formula; symmetry; case; method; result
titanium niobium carbide (TiNbC2); R-3m, #166; shear strain of +3.6% between the [1-100] and [11-20] directions; DFT-r2SCAN; "density of states within about 0.2 eV of the Fermi energy 0.303 states/eV per atom; average Fermi velocity 6.431 10⁵ m/s; energy difference ΔE with respect to the unstrained lattice 9.442 meV per atom; shear stress τ 7.767 GPa"
intermetallic Li3Cr2Zn3; P4mm, #99; -; DFT-PBE; "density of states within about 0.2 eV of the Fermi energy 0.513 states/eV per atom; spin polarisation in the vicinity of the Fermi level -13.73 %; highest spin moment of any atom 3.669 μB"
intermetallic AgAu2Sn; F-43m, #216; same cell size and shape as AgPd2Sn; DFT (LDA); "density of states within about 0.2 eV of the Fermi energy 0.251 states/eV per atom; average Fermi velocity 9.627 10⁵ m/s"
mercury gallium tin oxide (HgGaSn2O6); R3, #146; -; DFT-PBE; density of states within about 0.2 eV of the Fermi energy 0.107 states/eV per atom